First-principles data

| Formula | Space group | Case | Theory | Result |
|---|---|---|---|---|
| Nb2S5 | Pbam, No. 55 | - | rSCAN | CBM effective mass 0.38 m_e |
| cubic KBH4 | F-43m, No. 216 | -1% uniaxial strain along [110] | HSE06@PBE | calculated E_gap 7.42 eV |
| Cs2LiVO4 | Cmc21, No. 36 | +2% biaxial strain in the (001) plane | DFT (PBE) | energy relative to the unstrained structure 2.514 meV atom⁻¹; ⟨σ_∥⟩ (tension positive) 1.071 GPa |
| Na2WO4 | Fd-3m | - | SevenNet-l3i5 (machine-learned potential) | lowest ω_opt(Γ) (< 0 if imaginary) 81.79 1/cm |